Calculated properties

[optB88-vdW] trigonal IrKTe2 [No. 164]: atomic volume = 29 A^3/atom
[GGA-PBEsol] tetragonal CuIrMg4 [No. 97], under 7.5 GPa: atomic volume = 16 A^3/atom